Calculated properties

| Crystal | Symmetry | Case | Theory | Result | experimental value |
|---|---|---|---|---|---|
| Ag₃TeO₄F | P4̄3m, #215 | - | optPBE-vdW | atomic volume 16.5 Å³/atom | - |
| Ru₂AuAl₃ | P4/mmm, #123 | - | DFT-HSE06 | DOS near EF (about ±0.2 eV) 0.171 states/eV per atom | - |
| Mn₄Co₄BiSb₃ | P4̄3m, #215 | at the lattice parameters of Mn₄Rh₄BiSb₃ | DFT-PBEsol | mean nearest-neighbor separation 2.593 Å; average distance from the Co site to its 8 nearest neighbors 2.619 Å | - |
| Zn5S4Te | P3m1 | -1% uniaxial strain along [1-100] | PET-OMAD-S (machine-learned potential) | atomic volume 20.8 Å³/atom | - |
| Na2YBiO4 | P2/m | at 2.5 GPa | r2SCAN+D3(BJ)-ATM | atomic volume 13.8 Å³/atom | - |
| LaAsO3 | R3m | - | DFT-r2SCAN | formation energy -2.59 eV per atom | - |
| Fe3PdC | Pm-3m | - | DFT-HSE06 | lowest zone-center optical phonon frequency (negative if imaginary) 129.4 cm⁻¹ | - |
| Mn3Pd2PtNi6 | C2/m | - | DFT-r2SCAN | mass density 10.23 g cm⁻³; mean nearest-neighbor separation 2.597 Å; cell length a 8.989 Å; unit-cell parameter b 5.230 Å; lattice constant c 6.384 Å; β (conventional cell) 90.53 degrees | - |
| TaCr₂SiC₄ | P3m1, #156 | at 4.5 GPa | PET-OMat-S (machine-learned potential) | atomic volume 11.4 Å³/atom | - |
| HfTiAu | P4/nmm, #129 | - | DFT-r2SCAN | DOS near EF (about ±0.2 eV) 0.369 states/eV per atom | - |
| VCrC | P3m1 | - | HSE12 | atomic volume 9.8 Å³/atom | - |
| TaNb₃Ga₄ | Cm, #8 | - | PET-MAD-S 1.6 (machine-learned potential) | B0 153 GPa | - |
| SiSe | Cmc2₁, #36 | - | r2SCAN+rVV10 | formation energy -0.33 eV per atom | - |
| HfZrSnTe₆ | P3m1, #156 | - | optPBE-vdW | DOS near EF (about ±0.2 eV) 0.307 states/eV per atom | - |
| GeIBr | C2/m, #12 | - | DFT-HSE06 | computed band gap 2.72 eV | - |
| antifluorite Mg₂Ge | - | - | WC | formation energy -0.30 eV per atom | formation enthalpy = -115 kJ/mol |